Calculated properties

Crystal, Symmetry, Case, Method, Result
AlGaW4C2, P-6m2, -, PBE, "near-Fermi-level density of states (DOS, window half-width ≈ 0.2 eV) 0.577 states/eV per atom"
PdNiLi4As4, C2/m, +0.5% biaxial strain in the (001) plane, LDA, "near-Fermi-level density of states (DOS, window half-width ≈ 0.2 eV) 0.206 states/eV per atom; E(ε) − E(0) 0.317 meV atom⁻¹; ⟨σ∥⟩ (tension positive) 0.626 GPa"